Relaxed structures from a DFT study of the reaction Sb2(g) → Sb2* (adsorption of a growth species) on clean InP(110)

They can include metastable forms and reference structures, such as a clean host or a free molecule. Learned potentials proposed many of the starting structures, and made any amorphous part.

A slab (H12In30P30Sb2), relaxed in r2SCAN+rVV10 with the first 24 atoms held:
74
Lattice="12.4857 0 0 0 11.7716 0 0 0 25" pbc="T T F"
H 0 1.01 6
H 4.162 1.01 6
H 8.324 1.01 6
H 0 6.896 6
H 4.162 6.896 6
H 8.324 6.896 6
H 2.081 3.589 6.261
H 6.243 3.589 6.261
H 10.405 3.589 6.261
H 2.081 9.475 6.261
H 6.243 9.475 6.261
H 10.405 9.475 6.261
In 0 0 7.429
In 4.162 0 7.429
In 8.324 0 7.429
P 2.081 4.414 7.429
P 6.243 4.414 7.429
P 10.405 4.414 7.429
In 0 5.886 7.429
In 4.162 5.886 7.429
In 8.324 5.886 7.429
P 2.081 10.3 7.429
P 6.243 10.3 7.429
P 10.405 10.3 7.429
In 6.252 8.739 9.446
P 0.002 1.39 9.529
P 4.153 1.389 9.53
In 6.241 2.85 9.476
In 2.082 2.86 9.468
In 10.403 2.854 9.477
P 0.004 7.269 9.545
P 4.158 7.282 9.538
P 8.327 7.263 9.529
In 10.403 8.748 9.47
In 2.075 8.763 9.491
P 8.326 1.38 9.555
In 8.321 5.696 11.527
P 6.239 10.268 11.494
P 2.104 4.256 11.599
P 6.216 4.265 11.598
P 10.424 4.269 11.602
In 0.026 5.738 11.571
In 4.153 5.767 11.572
P 2.066 10.226 11.611
P 10.409 10.22 11.569
In 4.145 11.719 11.608
In 12.471 11.725 11.61
In 8.341 11.72 11.667
P 8.288 7.198 13.533
In 10.373 8.585 13.543
In 6.263 8.677 13.452
P 0.02 7.221 13.645
P 12.44 1.488 13.691
P 4.151 7.256 13.651
In 2.071 8.717 13.703
P 4.217 1.358 13.758
P 8.318 1.471 13.752
In 2.109 2.857 13.784
In 6.264 2.979 13.853
In 10.327 3.044 13.892
In 0.177 11.354 15.285
In 4.135 5.397 15.379
In 12.427 5.399 15.4
In 4.111 11.175 15.363
P 10.448 10.182 15.504
P 6.368 10.016 15.617
In 8.352 11.64 15.687
In 8.165 5.972 15.762
P 2.045 4.157 15.992
P 6.246 4.267 16.038
P 2.07 9.924 16.017
P 10.245 4.398 16.068
Sb 7.21 8.355 17.425
Sb 9.431 10.089 17.883

A slab (H12In30P30Sb2), relaxed in r2SCAN+rVV10 with the first 24 atoms held:
74
Lattice="12.4857 0 0 0 11.7716 0 0 0 25" pbc="T T F"
H 0 1.01 6
H 4.162 1.01 6
H 8.324 1.01 6
H 0 6.896 6
H 4.162 6.896 6
H 8.324 6.896 6
H 2.081 3.589 6.261
H 6.243 3.589 6.261
H 10.405 3.589 6.261
H 2.081 9.475 6.261
H 6.243 9.475 6.261
H 10.405 9.475 6.261
In 0 0 7.429
In 4.162 0 7.429
In 8.324 0 7.429
P 2.081 4.414 7.429
P 6.243 4.414 7.429
P 10.405 4.414 7.429
In 0 5.886 7.429
In 4.162 5.886 7.429
In 8.324 5.886 7.429
P 2.081 10.3 7.429
P 6.243 10.3 7.429
P 10.405 10.3 7.429
In 2.072 2.853 9.446
P 4.166 1.396 9.539
P 8.319 1.383 9.545
P 12.482 1.378 9.529
In 6.248 2.877 9.492
In 10.406 2.862 9.47
P 4.17 7.275 9.53
P 8.321 7.276 9.53
In 2.082 8.736 9.476
In 6.242 8.746 9.469
In 10.406 8.739 9.477
P 12.483 7.266 9.555
P 2.084 4.382 11.493
In 0.002 11.582 11.526
P 6.257 4.341 11.612
P 10.4 4.334 11.57
In 4.178 5.833 11.608
In 8.338 5.84 11.611
P 6.22 10.142 11.6
P 2.107 10.151 11.598
P 10.385 10.154 11.602
In 8.298 11.624 11.571
In 4.17 11.653 11.572
In 12.468 5.834 11.666
P 0.035 1.313 13.532
In 10.436 2.7 13.543
In 2.059 2.792 13.451
P 8.303 1.335 13.645
P 4.172 1.371 13.652
In 6.252 2.831 13.703
P 8.368 7.374 13.692
P 4.106 7.244 13.758
P 0.004 7.357 13.752
In 6.214 8.743 13.785
In 2.059 8.865 13.853
In 10.482 8.93 13.892
In 8.146 5.468 15.285
In 4.211 5.289 15.363
In 4.187 11.283 15.379
In 8.381 11.285 15.4
P 10.36 4.297 15.504
P 1.954 4.131 15.616
In 12.456 5.755 15.688
In 0.157 0.087 15.761
P 6.252 4.038 16.017
P 6.278 10.043 15.993
P 2.077 10.153 16.038
P 10.563 10.285 16.068
Sb 1.109 2.471 17.424
Sb 11.375 4.207 17.883

A slab (H12In30P30Sb2), relaxed in r2SCAN+rVV10 with the first 24 atoms held:
74
Lattice="12.4857 0 0 0 11.7716 0 0 0 25" pbc="T T F"
H 0 1.01 6
H 4.162 1.01 6
H 8.324 1.01 6
H 0 6.896 6
H 4.162 6.896 6
H 8.324 6.896 6
H 2.081 3.589 6.261
H 6.243 3.589 6.261
H 10.405 3.589 6.261
H 2.081 9.475 6.261
H 6.243 9.475 6.261
H 10.405 9.475 6.261
In 0 0 7.429
In 4.162 0 7.429
In 8.324 0 7.429
P 2.081 4.414 7.429
P 6.243 4.414 7.429
P 10.405 4.414 7.429
In 0 5.886 7.429
In 4.162 5.886 7.429
In 8.324 5.886 7.429
P 2.081 10.3 7.429
P 6.243 10.3 7.429
P 10.405 10.3 7.429
In 6.246 8.723 9.444
P 4.152 1.421 9.506
P 8.342 1.404 9.523
P 12.482 1.379 9.548
In 2.059 2.873 9.481
In 6.256 2.862 9.477
In 10.423 2.878 9.493
P 4.156 7.262 9.537
P 8.331 7.252 9.545
In 2.073 8.739 9.466
In 10.396 8.75 9.485
P 12.478 7.264 9.553
P 6.228 10.274 11.482
In 4.13 11.717 11.543
P 2.075 4.267 11.614
P 6.276 4.267 11.599
P 10.447 4.255 11.648
In 4.181 5.715 11.558
In 8.362 5.735 11.594
In 0.012 5.778 11.619
P 2.048 10.241 11.554
P 10.379 10.207 11.607
In 8.325 11.733 11.593
In 12.436 11.716 11.642
In 6.261 8.677 13.447
In 2.172 8.634 13.529
P 4.164 1.449 13.627
P 4.211 7.186 13.596
P 8.319 7.249 13.611
P 8.282 1.461 13.7
P 0.026 7.261 13.709
In 10.407 8.684 13.691
P 12.455 1.343 13.81
In 2.033 2.901 13.826
In 6.192 3.041 13.881
In 10.324 2.995 13.941
In 4.321 11.361 15.242
In 8.673 11.363 15.291
In 12.315 5.378 15.446
In 0.11 11.131 15.396
P 6.47 10.114 15.633
In 3.932 5.74 15.737
In 7.872 5.937 15.777
P 2.418 9.86 15.837
P 1.936 4.156 15.997
P 10.522 9.876 16.028
P 6 4.251 16.058
P 10.091 4.431 16.055
Sb 6.513 8.317 17.398
Sb 3.577 8.068 17.479

A slab (H12In30P30Sb2), relaxed in r2SCAN+rVV10 with the first 24 atoms held:
74
Lattice="12.4857 0 0 0 11.7716 0 0 0 25" pbc="T T F"
H 0 1.01 6
H 4.162 1.01 6
H 8.324 1.01 6
H 0 6.896 6
H 4.162 6.896 6
H 8.324 6.896 6
H 2.081 3.589 6.261
H 6.243 3.589 6.261
H 10.405 3.589 6.261
H 2.081 9.475 6.261
H 6.243 9.475 6.261
H 10.405 9.475 6.261
In 0 0 7.429
In 4.162 0 7.429
In 8.324 0 7.429
P 2.081 4.414 7.429
P 6.243 4.414 7.429
P 10.405 4.414 7.429
In 0 5.886 7.429
In 4.162 5.886 7.429
In 8.324 5.886 7.429
P 2.081 10.3 7.429
P 6.243 10.3 7.429
P 10.405 10.3 7.429
P 0.001 1.393 9.533
P 4.162 1.393 9.533
P 8.325 1.408 9.521
In 2.082 2.87 9.481
In 6.239 2.87 9.479
In 10.409 2.87 9.48
P 0.002 7.279 9.529
P 4.159 7.256 9.549
P 8.32 7.266 9.536
In 2.093 8.746 9.479
In 6.236 8.739 9.473
In 10.395 8.744 9.473
P 2.081 4.286 11.615
P 6.244 4.3 11.596
P 10.409 4.299 11.605
In 0.005 5.78 11.566
In 4.167 5.778 11.623
In 8.323 5.784 11.589
P 2.084 10.197 11.59
P 6.266 10.205 11.566
P 10.375 10.201 11.57
In 12.471 11.648 11.558
In 4.177 11.665 11.57
In 8.319 11.715 11.575
P 4.205 7.303 13.649
P -0.001 7.355 13.594
P 12.431 1.321 13.67
P 4.196 1.352 13.678
P 8.283 1.413 13.678
In 2.058 2.7 13.665
P 8.326 7.267 13.674
In 2.135 8.761 13.741
In 6.261 8.777 13.708
In 10.375 8.778 13.717
In 6.208 2.942 13.788
In 10.385 2.853 13.752
In 12.354 5.494 15.238
In 4.183 11.234 15.344
In 12.48 11.209 15.343
In 8.322 11.281 15.323
In 8.305 5.384 15.36
P 2.132 4.417 15.541
In 4.299 5.868 15.746
P 10.409 4.146 15.984
P 6.216 4.191 16.001
P 2.095 10.001 15.995
P 6.267 9.998 15.974
P 10.382 10 15.975
Sb 1.841 4.433 18.076
Sb 3.394 6.583 18.344

A slab (H12In30P30Sb2), relaxed in r2SCAN+rVV10 with the first 24 atoms held:
74
Lattice="12.4857 0 0 0 11.7716 0 0 0 25" pbc="T T F"
H 0 1.01 6
H 4.162 1.01 6
H 8.324 1.01 6
H 0 6.896 6
H 4.162 6.896 6
H 8.324 6.896 6
H 2.081 3.589 6.261
H 6.243 3.589 6.261
H 10.405 3.589 6.261
H 2.081 9.475 6.261
H 6.243 9.475 6.261
H 10.405 9.475 6.261
In 0 0 7.429
In 4.162 0 7.429
In 8.324 0 7.429
P 2.081 4.414 7.429
P 6.243 4.414 7.429
P 10.405 4.414 7.429
In 0 5.886 7.429
In 4.162 5.886 7.429
In 8.324 5.886 7.429
P 2.081 10.3 7.429
P 6.243 10.3 7.429
P 10.405 10.3 7.429
P 0 1.394 9.532
P 4.161 1.393 9.532
P 8.322 1.41 9.52
In 2.08 2.871 9.482
In 6.237 2.871 9.48
In 10.408 2.87 9.479
P 0.003 7.257 9.546
P 4.16 7.278 9.531
P 8.327 7.265 9.536
In 2.071 8.746 9.479
In 6.252 8.744 9.474
In 10.41 8.739 9.472
P 2.08 4.282 11.62
P 6.237 4.299 11.605
P 10.403 4.298 11.598
In 4.155 5.78 11.57
In 8.324 5.782 11.589
In 12.48 5.774 11.615
P 2.078 10.2 11.588
P 6.274 10.204 11.57
P 10.38 10.208 11.563
In 4.178 11.649 11.559
In 8.33 11.72 11.576
In 12.47 11.665 11.569
P 12.439 7.309 13.63
P 4.162 7.358 13.595
P 4.218 1.317 13.675
P 12.449 1.348 13.68
P 8.366 1.416 13.681
In 2.104 2.691 13.671
P 8.319 7.268 13.672
In 2.025 8.762 13.735
In 6.271 8.779 13.715
In 10.383 8.778 13.703
In 6.262 2.856 13.755
In 10.442 2.944 13.796
In 4.288 5.503 15.245
In 4.166 11.204 15.347
In 12.459 11.229 15.345
In 8.324 11.281 15.323
In 8.344 5.39 15.363
P 2.025 4.416 15.536
In 12.354 5.881 15.728
P 6.237 4.152 15.983
P 10.439 4.205 16.005
P 2.063 9.994 15.996
P 6.266 9.996 15.976
P 10.376 9.993 15.973
Sb 2.393 4.577 18.061
Sb 0.851 6.75 18.25

A slab (H12In30P30Sb2), relaxed in r2SCAN+rVV10 with the first 24 atoms held:
74
Lattice="12.4857 0 0 0 11.7716 0 0 0 25" pbc="T T F"
H 0 1.01 6
H 4.162 1.01 6
H 8.324 1.01 6
H 0 6.896 6
H 4.162 6.896 6
H 8.324 6.896 6
H 2.081 3.589 6.261
H 6.243 3.589 6.261
H 10.405 3.589 6.261
H 2.081 9.475 6.261
H 6.243 9.475 6.261
H 10.405 9.475 6.261
In 0 0 7.429
In 4.162 0 7.429
In 8.324 0 7.429
P 2.081 4.414 7.429
P 6.243 4.414 7.429
P 10.405 4.414 7.429
In 0 5.886 7.429
In 4.162 5.886 7.429
In 8.324 5.886 7.429
P 2.081 10.3 7.429
P 6.243 10.3 7.429
P 10.405 10.3 7.429
P 0.006 1.389 9.53
P 4.157 1.392 9.535
P 8.33 1.404 9.528
In 2.079 2.867 9.476
In 6.239 2.861 9.481
In 10.419 2.866 9.481
P 4.157 7.278 9.529
P 8.324 7.262 9.53
P 12.482 7.268 9.547
In 6.249 8.74 9.46
In 2.072 8.754 9.484
In 10.398 8.751 9.484
P 6.252 10.243 11.534
P 2.088 4.266 11.609
P 6.236 4.285 11.606
P 10.428 4.27 11.613
In 8.349 5.729 11.551
In 0.012 5.769 11.597
In 4.153 5.76 11.556
P 2.063 10.213 11.597
P 10.399 10.22 11.589
In 4.149 11.683 11.587
In 8.333 11.733 11.602
In 12.467 11.713 11.603
In 6.303 8.674 13.538
P 8.371 7.247 13.551
P 4.189 7.264 13.597
P 4.157 1.313 13.744
P 12.425 1.422 13.702
P 8.272 1.466 13.713
P 0.024 7.26 13.676
In 2.103 8.722 13.702
In 10.421 8.731 13.697
In 2.068 2.841 13.782
In 6.133 2.937 13.813
In 10.348 2.986 13.874
In 0.042 11.266 15.307
In 8.488 11.31 15.291
In 0.024 5.388 15.39
In 4.122 11.157 15.385
In 4.104 5.59 15.476
In 8.336 5.888 15.697
P 6.382 9.961 15.787
P 2.112 4.128 15.962
P 6.402 4.2 16.031
P 2.061 9.92 15.998
P 10.468 9.977 15.967
P 10.356 4.322 16.054
Sb 7.287 8.086 17.455
Sb 5.496 5.979 17.855

A slab (H12In30P30Sb2), relaxed in r2SCAN+rVV10 with the first 24 atoms held:
74
Lattice="12.4857 0 0 0 11.7716 0 0 0 25" pbc="T T F"
H 0 1.01 6
H 4.162 1.01 6
H 8.324 1.01 6
H 0 6.896 6
H 4.162 6.896 6
H 8.324 6.896 6
H 2.081 3.589 6.261
H 6.243 3.589 6.261
H 10.405 3.589 6.261
H 2.081 9.475 6.261
H 6.243 9.475 6.261
H 10.405 9.475 6.261
In 0 0 7.429
In 4.162 0 7.429
In 8.324 0 7.429
P 2.081 4.414 7.429
P 6.243 4.414 7.429
P 10.405 4.414 7.429
In 0 5.886 7.429
In 4.162 5.886 7.429
In 8.324 5.886 7.429
P 2.081 10.3 7.429
P 6.243 10.3 7.429
P 10.405 10.3 7.429
In 6.253 2.843 9.431
P 4.155 1.389 9.529
P 8.353 1.399 9.521
P 12.469 1.406 9.539
In 2.075 2.866 9.487
In 10.406 2.897 9.497
P 4.158 7.287 9.513
In 2.05 8.729 9.462
In 6.263 8.734 9.466
In 10.412 8.745 9.491
P 12.475 7.24 9.557
P 8.334 7.251 9.571
P 6.252 4.287 11.513
In 4.173 5.762 11.539
P 1.978 10.205 11.548
P 6.29 10.261 11.519
In 4.104 11.585 11.51
In 8.415 11.66 11.544
P 2.087 4.305 11.616
P 10.396 4.306 11.643
In 12.479 5.776 11.639
P 10.453 10.14 11.646
In 12.446 11.769 11.642
In 8.323 5.793 11.677
In 6.182 2.568 13.41
P 4.188 7.535 13.356
P 4.071 1.235 13.621
P 8.383 1.352 13.641
In 6.349 8.843 13.645
In 2.017 8.801 13.701
P 12.477 1.519 13.762
In 2.169 2.92 13.791
P 0.016 7.194 13.775
P 8.284 7.198 13.808
In 10.378 8.665 13.811
In 10.339 3 13.877
P 6.028 4.187 15.269
In 4.164 11.176 15.346
In 8.343 11.258 15.325
In 12.48 11.304 15.321
In 4.322 6.228 15.433
In 12.399 5.39 15.6
P 2.406 4.512 15.847
In 8.003 5.721 15.979
P 2.045 9.996 15.973
P 6.275 9.989 15.964
P 10.425 10.033 15.992
P 10.225 4.234 16.141
Sb 4.689 3.744 17.337
Sb 5.766 6.475 17.856
